Calculated properties

Q: What does r2SCAN+rVV10 give for a K2HgO2 (001)/WS2 (0001) junction?
A: The work per unit area to separate the interface into two free surfaces is 0.287 J m⁻², the smallest cross-interface atomic separation is 3.33 Å and the dipole-induced potential shift at the interface is -1.24 eV.